First-principles data

| Compound | Space group | System | Method | Remark | ΔE<sub>sub</sub> [eV] |
|---|---|---|---|---|---|
| NaGeSbO5 | C2/c | Ga substituting for Ge, 1 in 6 | r²SCAN+D3(BJ) | - | 2.09 |
| CmSe<sub>2</sub> | #129 | Te substitutional on Se (8-fold site), 1 in every 16 substituted | LDA | doubtful: it includes the strain energy of another functional's geometry | 0.62 |
| Hg<sub>2</sub>Cd<sub>4</sub>Se<sub>5</sub>Te | #156 | Ga substitutional on Hg (site 2 of 2), 1 in every 6 substituted | PBEsol | - | -0.28 |
| ordered Hf<sub>2</sub>Ge<sub>0.5</sub>Si<sub>0.5</sub> | #124 | vanadium substitutional on Hf, 1 in every 16 substituted | PBEsol | - | 1.04 |
| potassium dichloroiodate | #166 | Br substitutional on I, 1 in every 7 substituted | r2SCAN | - | 0.29 |
| CuYMgP<sub>2</sub> | #156 | In substitutional on Mg, 1 in every 9 substituted | PET-OMat-S (machine-learned potential) | - | 1.44 |
| Sn<sub>3</sub>Ge<sub>8</sub>Si | #156 | Al substitutional on Si, 1 in every 4 substituted | MS1 | doubtful: it includes the strain energy of another functional's geometry | -0.52 |
| body-centered cubic vanadium | - | substitutional Lu dopant, 1 in every 32 substituted | AM05 | doubtful: it includes the strain energy of another functional's geometry | 2.03 |
| Hf<sub>3</sub>C<sub>2</sub>Sn MAX phase | - | Al substitutional on Sn, 1 in every 6 substituted | HSE06 | doubtful | 0.04 |
| CdAg<sub>2</sub>SiSe<sub>4</sub> | #121 | Zn substitutional on Cd, 1 in every 4 substituted | r2SCAN | - | 0.12 |
| GaMn<sub>3</sub> | #11 | In substitutional on Ga, 1 in every 8 substituted | r2SCAN | doubtful: the cell isn't fully relaxed | 0.48 |
| zinc orthovanadate | #64 | Bi substitutional on vanadium, 1 in every 4 substituted | PBEsol | - | 6.47 |